ordered W0.5Mo0.5F3 (0001) (space group R-3), a half-occupied layer of Mo termination above 3 F; r2SCAN+U; shift of the outer Mo atoms toward the vacuum, relative to the slab midplane -1.03 Å